{"compound": "tetragonal ErPO₄", "space_group": "I4₁/amd", "method": "r²SCAN", "remark": "the highest polar mode's", "frequency of the q = 0 transverse optical mode [cm^-1]": 1061}
{"compound": "rock-salt KBr", "space_group": "Fm-3m", "measured": "zone-centre TO phonon 116 cm⁻¹ (single crystal)", "method": "revTPSS", "frequency of the q = 0 transverse optical mode [cm^-1]": 103}
{"compound": "zircon-type HoPO₄", "method": "B3LYP", "remark": "the highest polar mode's", "frequency of the q = 0 transverse optical mode [cm^-1]": 1048}
{"compound": "orthorhombic YFeO3", "space_group": "Pnma", "method": "r2SCAN+U", "remark": "the highest polar mode's", "frequency of the q = 0 transverse optical mode [cm^-1]": 553}
{"compound": "periclase (MgO)", "measured": "zone-centre TO phonon 398 cm⁻¹ (table mostly at 300 K)", "method": "AM05", "frequency of the q = 0 transverse optical mode [cm^-1]": 381}
{"compound": "RbCoF3", "space_group": "Pm-3m", "method": "HSEsol", "remark": "the highest polar mode's", "frequency of the q = 0 transverse optical mode [cm^-1]": 394}
{"compound": "tetragonal BaWO₄", "method": "r2SCAN+D4", "remark": "the highest polar mode's", "frequency of the q = 0 transverse optical mode [cm^-1]": 813}
{"compound": "perovskite KMgF₃", "method": "PBE0", "remark": "the highest polar mode's", "frequency of the q = 0 transverse optical mode [cm^-1]": 445}
{"compound": "cubic Cu₃N", "space_group": "Pm3̄m", "method": "revPBE+D3", "remark": "the highest polar mode's", "frequency of the q = 0 transverse optical mode [cm^-1]": 687}
{"compound": "rock-salt SrO", "space_group": "Fm-3m", "measured": "zone-centre TO phonon 231 cm⁻¹", "method": "r2SCAN+rVV10", "frequency of the q = 0 transverse optical mode [cm^-1]": 222}
{"compound": "chalcopyrite CuInS2", "space_group": "I-42d", "method": "r2SCAN+D3", "remark": "the highest polar mode's", "frequency of the q = 0 transverse optical mode [cm^-1]": 326}
{"compound": "scheelite SrWO₄", "method": "PBE+U", "remark": "the highest polar mode's", "frequency of the q = 0 transverse optical mode [cm^-1]": 776}
{"compound": "schafarzikite (FeSb₂O₄)", "method": "PBE+D3", "remark": "D3 may have made this false; the highest polar mode's", "frequency of the q = 0 transverse optical mode [cm^-1]": 662}
{"compound": "β-PbF₂", "measured": "zone-centre TO phonon 102 cm⁻¹ (fluorite, 298 K)", "method": "PBE", "frequency of the q = 0 transverse optical mode [cm^-1]": 93.9}
{"compound": "rhombohedral Bi₂MnTe₄", "space_group": "R3̄m", "method": "PBEsol", "remark": "the highest polar mode's", "frequency of the q = 0 transverse optical mode [cm^-1]": 149}
{"compound": "zinc-blende GaSb", "measured": "zone-centre TO phonon 224 cm⁻¹ (sphalerite, 298 K)", "method": "optB86b-vdW", "frequency of the q = 0 transverse optical mode [cm^-1]": 214}